Computed values

crystal & case & functional & remark & N 1s binding energy (referenced to the vacuum level of the adsorbate-free surface, calibrated to one measured line) [eV] \\
\hline
(001)-oriented monoclinic HfO$_2$ after surface hydroxylation (7.6 × 10¹⁴ OH/cm² in bridging sites) & N atom (bonded to 2 C and Hf; one of 2 alike) of intact adsorbed HfCp(NMe2)3, adsorbed at an areal density of 0.95/nm² & HSE06 ΔSCF on r2SCAN+rVV10 geometries & its lab check passed, but had no case like this; partly dissociated, with a bond stretched by over 18%; at best metastable, as a reacted form is lower & 402.49 \\